{"compound": "polar o-phase (Pca21) ZrO2 (111) film with 2 layers of metal ions and vacuum on both sides", "system": "P_s along c, 1 × (OH⁻ on the + face, H⁺ on the − face) adsorbed per cell of area 46 Å²", "method": "r2SCAN on r2SCAN+rVV10 geometries", "remark": "not checked against measurements", "surface energy per unit area (mean of both faces, relative to the crystal and free H2O at 0 K) [J/m^2]": 0.96, "relative energy ΔE taking the bulk m-phase (P21/c) and isolated H2O at 0 K as zero [meV per cation]": 738.0, "energy of the parent bulk crystal relative to the bulk monoclinic (P21/c) phase [meV per cation]": 50.0, "total-energy change per pair of compensating surface charges, relative to the bare film, with H2O consumed (negative if favored) [eV]": -1.522}
{"compound": "free-standing (010) slab of monoclinic (P21/c) HfO2 with 6 cation layers", "system": "1 O replaced by 2 Cl apiece on each surface per 26 Å² cell", "method": "HSE06 on r2SCAN+rVV10 geometries", "remark": "not checked against measurements", "surface energy per unit area (mean of both faces, relative to the crystal and free HCl and H2O at 0 K) [J/m^2]": 1.14, "E − E_ref (ref.: bulk monoclinic P21/c with isolated HCl and H2O at 0 K) [meV per cation]": 312.4, "surface reaction energy for HCl on the bare film, per O swapped for 2 Cl with H2O eliminated (negative if downhill) [eV]": -0.479, "size of the vacuum-level shift from one face to the other [eV]": 0.02, "ΔIP vs. bare film (bulk VBM reference, mean of both surfaces) [eV]": 0.31}
{"compound": "amorphous Si3N4 film surface with NH2 and NH site densities of 4.3 and 4.3 nm⁻², respectively", "system": "reaction N-H* + SiH3Cl → N-SiH3* + HCl, supercell area 1.16 nm², p_gas = 10 Pa", "method": "transition-state theory on ωB97M-V//r2SCAN+rVV10", "remark": "r2SCAN+rVV10 missed its lab check on sticking probabilities; its edge-sharing tetrahedra may be unusually reactive; one patch of a glass that a learned potential made; the slab has a lower form", "Arrhenius activation energy for reaction from the adsorbed state (250 °C) [eV]": 0.69, "log10 of the forward rate constant from the adsorbed state (s⁻¹) at 250 °C": 6.3, "log10 of the reaction probability per surface collision at 250 °C": -3.5}
{"compound": "bixbyite In2O3", "space_group": "Ia-3", "system": "vacancy of In next to interstitial H, charge -2, C1 symmetry, local vibrational mode: the highest of 3, mainly a stretch of O-H", "method": "RPBE at r2SCAN's lattice", "remark": "rough, as the stretch pulls hard on its neighbours", "harmonic vibrational frequency [1/cm]": 3048}
{"compound": "amorphous InGaZnO4", "system": "O atom (bonded to 1 In, 1 Ga and 2 Zn; 3.01 Å from the defect) at an O vacancy (charge +2; the missing O was bonded to 1 In, 1 Ga and 1 Zn; nearest metals Ga at 2.3 Å, In at 2.5 Å, Zn at 2.7 Å, Ga at 2.7 Å and Ga at 3.2 Å)", "method": "r2SCAN meta-GGA", "remark": "not checked against measurements; a learned potential made the glass; without the cell's charged background, about 0.2 eV higher per unit of positive charge; with the core hole its sign may differ", "ΔE_B(O 1s, initial state) with respect to the pristine-film O average [eV]": 0.35, "ΔE_B(O 1s, initial state) with respect to the same site in the defect-free cell [eV]": 0.23}
{"compound": "gas-phase reaction Al(MeCp)Cl2 → Al(MeCp)Cl + Cl", "method": "a collision-limit estimate on PBE0-D3(BJ) with Lindemann falloff", "remark": "not checked against measurements", "log10 of the upper-bound rate coefficient in s⁻¹ (300 °C, 100 Pa N2 buffer gas)": -25.2}
{"compound": "gas-phase ion-pair formation e⁻ + SnMe(OH)2 → SnMe(OH)⁺ + OH⁻ + e⁻", "method": "PBE0-D3(BJ)//ωB97X-D3(BJ)", "remark": "not checked against measurements", "thermochemical threshold E_th(0 K) [eV]": 8.94}
{"compound": "Si nitride Si-N scission by H3PO4 (Si(NH2)2F-N(SiH3)2 cluster, aqueous phase)", "system": "explicit solvation by 3 further H2O, 1 mol dm⁻³ etchant, by an associative mechanism", "method": "LC-ωPBE-D3(BJ)/SMD//B3LYP-D4", "remark": "this method missed its lab check", "Gibbs free energy of the reactant complex relative to the separated reactants at 25 °C [kJ/mol]": 5.8, "free energy of the Si–O bond-forming transition state TS1 relative to the isolated reactants at 25 °C [kJ/mol]": 19.3, "free-energy difference at 25 °C (first intermediate, an adduct, minus separated reactants) [kJ/mol]": -17.6, "G(TS2, 2 H transfers) − G(separated reactants) at 25 °C [kJ/mol]": -7.0, "G(INT2, adduct) − G(separated reactants) at 25 °C [kJ/mol]": -47.3, "ΔG(isolated reactants → TS3) at 25 °C with the Si-O bond forming in TS3 [kJ/mol]": -41.6}
{"compound": "2H-MoSe2 (space group P63/mmc) with N replacing 2.08% of the Se atoms (6.7×10²⁰ cm⁻³)", "system": "periodically doped bulk layered solid, neutral dopants, cell held at the pristine r2SCAN+rVV10 size and shape, no spin-orbit interaction", "method": "LAK on r2SCAN+rVV10 geometries", "remark": "not checked against measurements; its carriers are neither clearly free nor bound", "doping-induced energy shift of the lowest sublevel of the split minority-spin conduction band minimum [eV]": 0.025, "spectral weight of the lowest component of the split conduction band minimum in the minority-spin channel [%]": 60, "doping-induced energy shift of the second-lowest CBM sublevel, minority spin [eV]": 0.089, "spectral weight of the second-lowest-energy component of the split conduction band minimum in the minority-spin channel [%]": 13, "shift on doping of the third-lowest level into which the conduction band edge splits (minority spin) [eV]": 0.166, "spectral weight of the third-lowest level into which the conduction band edge splits (minority spin) [%]": 13}
{"compound": "amorphous InGaO_x (In/Ga = 3/1)", "system": "In atom (bonded to 6 O; 3.72 Å from the defect) at interstitial H (charge -1; as H on metal; nearest metals Ga at 1.5 Å, Ga at 3.0 Å, In at 3.0 Å, Ga at 3.1 Å and Ga at 3.2 Å)", "method": "HSE06 on r2SCAN geometries", "remark": "such values missed their lab check, which had only other elements; a learned potential made the glass; usually not the lowest form at this charge", "¹¹⁵In NQCC (C_Q) [MHz]": -328}
{"compound": "amorphous InZnO_x (In/Zn = 1/1)", "system": "O atom (bonded to 1 In and 3 Zn; 2.61 Å from the defect) at an O vacancy holding one H (charge -1; as H on metal; the missing O was bonded to 4 In; nearest metals In at 1.9 Å, In at 2.1 Å, In at 2.3 Å, In at 2.6 Å and Zn at 3.1 Å)", "method": "HSE06 on r2SCAN geometries", "remark": "such values missed their lab check; a learned potential made the glass; it may ionize in a larger cell; metals trap two of the electrons, and in HSE06 such forms are almost never as stable as charge +1; the sign means little, as η is near 1", "electric quadrupole coupling constant C_Q of the O-17 nucleus [MHz]": 2.12}
{"compound": "alpha-Al2O3", "space_group": "R-3c", "system": "Co interstitial defect (Co_i), total magnetization (μB): 0 for q = -1, 1 for q = -2", "method": "HSE06 hybrid DFT", "mass-weighted lattice relaxation ΔQ between the -1 and -2 charge states [amu^½ Å]": 7.61, "ΔR_max between charge states -1 and -2 [Å]": 0.84}
{"compound": "an isolated pair of neutral Ga and Ba atoms", "system": "lowest electronic state found, relative to the separate atoms", "method": "scalar-relativistic ωB97M-V", "remark": "not checked against measurements", "interaction potential at an internuclear distance of 1.3 Å [eV]": 59.20, "interaction potential at an internuclear distance of 1.4 Å [eV]": 41.01, "interaction potential at an internuclear distance of 1.5 Å [eV]": 28.51, "interaction potential at an internuclear distance of 1.6 Å [eV]": 19.88, "interaction potential at an internuclear distance of 1.8 Å [eV]": 9.714, "interaction potential at an internuclear distance of 2 Å [eV]": 4.702}
{"compound": "gas-phase ion-pair formation e⁻ + SiCpMe → SiCp⁺ + CH3⁻ + e⁻", "method": "PBE0-D3(BJ)//ωB97X-D3(BJ)", "remark": "not checked against measurements", "thermochemical threshold E_th(0 K) [eV]": 7.93}
{"compound": "amorphous Ga2O3", "system": "O atom (bonded to 3 Ga; 2.97 Å from the defect) at an O vacancy holding one H (charge -1; as H on metal; the missing O was bonded to 3 Ga; nearest metals Ga at 1.5 Å, Ga at 1.7 Å, Ga at 2.2 Å, Ga at 2.9 Å and Ga at 3.4 Å)", "method": "LAK on r2SCAN geometries", "remark": "such values missed their lab check; a learned potential made the glass; metals trap two of the electrons, and in HSE06 such forms are almost never as stable as charge +1; includes a lasting rearrangement of the glass", "electric quadrupole coupling constant C_Q of the O-17 nucleus [MHz]": 4.54}
{"compound": "t-Hf0.5Zr0.5O2:Sb (P42/nmc) with 12.5% Sb on the cation sublattice and 3.12% charge-compensating V_O on the O sublattice", "system": "stress-free, Hf14Zr14Sb4O62 SQS supercell, one configuration", "method": "r2SCAN+rVV10", "remark": "this method missed its lab check; the tetragonal cell is distorted, and is tetragonal only on average", "energy above the polar orthorhombic phase (Pca2_1) [meV per formula unit]": -16.1}